First-principles data

CaHfBi2 [R-3m] by r²SCAN+rVV10 → mean Bader basin volume (Ca) 15.0 Å³, mean Bader basin volume (Hf) 17.2 Å³, mean Bader basin volume (Bi) 42.4 Å³